{"formula": "SrV2O6", "sg": "C2/m", "case": "+0.8% biaxial strain in the (010) plane", "xc": "PBEsol", "remark": "without LO-TO splitting", "top optical phonon [cm⁻¹]": 909}
{"formula": "LiRhTe2", "sg": "P-3m1", "xc": "PBEsol", "lowest optical phonon at the zone centre (negative if imaginary) [cm⁻¹]": 134.3}
{"formula": "Mo2Pd5Ir", "sg": "Amm2", "case": "+3.38% shear strain between [100] and [001]", "xc": "HSE06", "remark": "without LO-TO splitting", "top optical phonon [cm⁻¹]": 240}
{"formula": "ordered Sr0.5Ca0.5AlSiO4F", "sg": "C2", "xc": "PBEsol+D3", "mean electron mass [electron masses]": 0.44}
{"formula": "ordered Sr0.25Ca0.75AuSb", "sg": "Fmm2", "xc": "r2SCAN", "volume [Å³ per atom]": 26.9}
{"formula": "Na2Mg2PAs", "sg": "P4mm", "xc": "PET-OMAD-S (machine-learned potential)", "bulk modulus [GPa]": 35}
{"formula": "Mg3Zn3GeO8", "sg": "C2/m", "xc": "rigid-ion Morse (force field)", "shear modulus (Hill average) [GPa]": 89.46, "Young's modulus (Hill average) [GPa]": 224.9, "highest zone-centre vibration of the computed cell [cm⁻¹]": 816.3, "energy of mixing from Mg6GeO8 and Zn6GeO8 in the Fm-3m structure [meV/atom]": 1.801, "Poisson's ratio (Hill average)": 0.257, "longitudinal speed of sound in a polycrystal [km/s]": 7.224}
{"formula": "AgScZr2", "sg": "P4mm", "xc": "PBEsol", "elastic constant C13 [GPa]": 81.88, "elastic constant C33 [GPa]": 111.6, "elastic constant C44 [GPa]": 59.60, "Drude plasma energy (mean over directions) [eV]": 3.588, "Drude plasma energy (in the basal plane) [eV]": 3.765, "Drude plasma energy (along c) [eV]": 3.204}